Formula  Space group  Case  Functional  Remark  Result
ordered GaSe0.25S0.75  -  2D sheet, in-plane uniaxial ε = +1.6%, ⊥ shortest lattice translation, other dimensions kept constant  r2SCAN+D3(BJ)  doubtful  hole mass (harmonic mean over directions) 2.475 m_e
CsLiCdF4  P4/mmm  -  PBE  -  hole mass (harmonic mean over directions) 1.633 m_e
Pb2HfSnO6  P4/mmm  -  PBE  -  hole mass (harmonic mean over directions) 1.721 m_e
ordered PbZr0.5Ti0.5O3  Pmm2  -  PBEsol  doubtful  hole mass (harmonic mean over directions) 0.518 m_e
Ba3P4  Fdd2  -  PBE  -  hole mass (harmonic mean over directions) 0.902 m_e
ScLaLuAlO6  R3  on the lattice of ScLaBiAlO6  LDA  -  hole mass (harmonic mean over directions) 1.065 m_e
Cd2InGaO5  P6_3/mmc  -  PBE  doubtful: the gap is so narrow that the bands may be inverted  hole mass (harmonic mean over directions) 6.728 m_e
HfSiC2  P3m1  [0001] axis strained uniaxially by +1%  PBEsol  -  hole mass (harmonic mean over directions) 0.701 m_e; energy relative to the unstrained cell 0.605 meV/atom; uniaxial stress, positive in tension 1.595 GPa